First-principles data

compound  system  functional  remark  Fermi contact term for ¹¹⁵In [MHz]  ¹¹⁵In A-tensor principal value (smallest by absolute value) [MHz]  A_mid(¹¹⁵In) (hyperfine principal value of intermediate magnitude) [MHz]  ¹¹⁵In HFCC (largest-magnitude principal component) [MHz]
amorphous InGaZnO4 quenched at 3 K/ps  In atom (neighbours O at 2.08, 2.14, 2.15, 2.22, 2.24 and 2.30 Å; nearest metal Zn at 2.92 Å; 4.73 Å from the defect) at an O vacancy (charge +1; the missing O was bonded to 1 Ga and 2 Zn; nearest metals Ga at 1.8 Å, Zn at 2.1 Å, Zn at 2.1 Å, Zn at 3.2 Å and Zn at 3.5 Å)  LAK on r2SCAN geometries  not checked against measurements; a learned potential made the glass; the isotropic part lacks core polarization; this form is never the stable one in HSE06  74.3  73.0  74.0  75.8